Computed values

Within r2SCAN, a sheet of FeNiSe4 (C2/m) (1 layer) is found to have a net magnetization of 0.30 μ_B/atom.

Bi(S) in tetragonal Mg₂AgInS₄ (I-42m, No. 121) (with 12.5% bismuth) was studied in r²SCAN+D4, where its total magnetic moment per cell equals 1 μ_B and its largest single-site spin moment (m_max) equals 0.311 μ_B.

Pt(Ge) in rutile germanium dioxide (P4₂/mnm, No. 136) (1 of 8 replaced) was studied in GAM, where its substitution energy E_sub equals 3.85 eV.

Within HSE06, neutral V(Co) in rhombohedral CoCuAl₃ (R3m, No. 160) (35 atoms per supercell) is found to have a near-Fermi-level density of states (DOS, window half-width ≈ 0.4 eV) of 0.312 states/eV per atom, a spin polarisation near the Fermi level of -14.11 %, a total magnetic moment per cell of 11.04 μ_B and a largest single-site spin moment (m_max) of 1.840 μ_B.

CaLa2HfO6 (R3) was studied in r2SCAN, where its computed largest eigenvalue gap in the neighborhood of the Fermi level equals 5.087 eV and its computed electronic gap between occupied and empty levels equals 5.087 eV.

Within BEEF-vdW, Rh(Ni) in rhombohedral MoNiAl₁₀ (R-3, No. 148) (1 of 4 replaced) is found to have a near-Fermi-level density of states (DOS, window half-width ≈ 0.4 eV) of 0.485 states/eV per atom.

Within MS0, Zn(Ni) in rhombohedral BiNiF₆ (R-3, No. 148) (1 of 4 replaced) (remark: doubtful: the cells may differ in a second way, such as a distortion that only some of them made, so their differences needn't come from the stated change) is found to have a largest single-site spin moment (m_max) of 0.873 μ_B.

The (100) surface of tetragonal VPt₄ (I4/m, No. 87) (slab thickness = 9.2 Å) was studied in BEEF-vdW (remark: doubtful: it includes the strain energy of another functional's geometry), where its surface energy equals 2.14 J/m².

Within r2SCAN, Br(Se) in tetragonal Cu₂InBSe₄ (I-4, No. 82) (1 of 20 replaced) is found to have a computed largest eigenvalue gap in the neighborhood of the Fermi level of 0.855 eV and a computed electronic gap between occupied and empty levels of 0.000 eV.

Within r2SCAN, the (10-10) surface of hexagonal diiron silicide (P-62m, No. 189) (slab thickness = 11.1 Å) is found to have an average nearest-neighbor distance of 2.345 angstrom, a film thickness measured between the outermost atomic centers of 9.454 angstrom and a minimum distance between any two atoms of 2.264 angstrom.

Cd2HgC3N6 (C2/m) was studied in PET-OMat-S (machine-learned potential), where its E_form equals 0.14 eV/atom.

tetragonal Cd₃ZnTe₄ (I-42m, No. 121) was studied in HSE06, where its computed largest eigenvalue gap in the neighborhood of the Fermi level equals 1.643 eV and its computed electronic gap between occupied and empty levels equals 1.643 eV.